Simulation summary

According to DFT-PBEsol, KYIn2I5Cl (P1) has a calculated band gap Eg of 2.37 eV. According to DFT-HSE06, InScN2 (R3m, No. 160) (-0.75% uniaxial strain along [0001]) has a calculated band gap Eg of 2.24 eV. According to HSE12, TiS2 (R3m) (on the lattice of TiSe2) has a calculated band gap Eg of 1.15 eV. Experimentally, unstrained TiS2 (C6 (CdI2 type), P-3m1) has an optical gap of 0.7 eV (298 K, near-stoichiometric, slightly Ti-rich). At the DFT (LDA) level, CaBaAs2 (P-6m2, No. 187) (-2% uniaxial strain along [1-100]) shows a calculated band gap Eg of 0.00 eV. According to DFT-HSE06, SnCu4Sc (F-43m, No. 216) has a calculated band gap Eg of 0.00 eV. At the DFT-HSE06 level, Cu2AgAu3 (P4/mmm, No. 123) (on the lattice of Pd3AgCu2) shows a calculated band gap Eg of 0.00 eV. At the DFT-HSE06 level, MgCd2SeTe2 (Cm) (at 8 GPa) shows a calculated band gap Eg of 2.37 eV. At the DFT-HSE06 level, Ag6Mg2B (Fm-3m, No. 225) shows a calculated band gap Eg of 0.00 eV. At the DFT-HSE06 level, RuW (Pm-3m, No. 221) shows a calculated band gap Eg of 0.00 eV. Experimentally, RuW (phase not stated) has a band gap of 0 eV (a metal, no gap). At the DFT-PBEsol level, Au2ScHgSi2 (P-6m2, No. 187) (+1.5% biaxial strain in the (0001) plane) shows a calculated band gap Eg of 0.00 eV. At the MS0 level, Pb2Mg2Se3Te (Cm, No. 8) shows a calculated band gap Eg of 1.23 eV. According to WC, InCuNiCo (Pmmm, No. 47) has a calculated band gap Eg of 0.00 eV.